Calculated properties

Si, interstitial carbon (C_i), charge +1, spin 1/2, about C2v symmetry, nucleus: Si with 4 Si at 2.29 to 2.36 Å, 3.39 Å from the atom with the most spin, mean of 2 alike | HSE06 (remark: the isotropic part lacks core polarization) | weakest principal silicon-29 hyperfine coupling: -26.5 MHz | ²⁹Si A-tensor principal component of second-largest magnitude: -27.1 MHz | largest-magnitude principal component of A(²⁹Si): -44.9 MHz
formation of BBr2SiH2Br from BBr3 and SiH2 via gas-phase insertion | ωB97X-D3(BJ) | partial charge on the product's boron atom (Hirshfeld scheme): 0.02 e | partial charge on the product's silicon atom (Hirshfeld scheme): 0.23 e